Simulation summary

Crystal & System & Functional & Remark & Result \\
\hline
an intermediate of the gas-phase ligand exchange MoF6 + BCl3 → MoClF5 + BCl2F & singlet, with both the old and the new bonds & PBE0-D3(BJ)//ωB97X-D3(BJ) & not checked against measurements & enthalpy at 298 K relative to the separated reactants 43.0 kJ/mol \\
polar orthorhombic (Pca21) ZrO2 with Sr on 3.12% of the cation sites and compensating vacancies on 1.56% of the O sites & (001) film at +1% biaxial strain, one quasi-random Zr31SrO63 cell, single domain, axis 1 the long one and 3 along the polarization as counted from fluorite & r2SCAN+rVV10 & - & clamped-ion piezoelectric constant e33 0.59 C/m²; internal-strain part of the piezoelectric constant e33 -2.47 C/m²; clamped-ion elastic constant C33 403 GPa \\